revTPSS gives MgTlO6Cl in P312 a density of states N(E) averaged over approximately EF ± 0.2 eV of 0.515 states/eV per atom.
r2SCAN-L gives HfPtS3Te in P3m1 a density of states N(E) averaged over approximately EF ± 0.2 eV of 0.188 states/eV per atom.